Calculations on Al2TaC2 (space group C2/m) (C2/m-ordered) with vdW-DF-cx yield a density of states within about 0.4 eV of the Fermi level of 0.306 states/eV per atom.
With LDA, we obtain for PbRuO3 (space group Pnma) (at 8 GPa) a density of states within about 0.4 eV of the Fermi level of 0.740 states/eV per atom and a largest spin moment on one atom of 0.001 μB.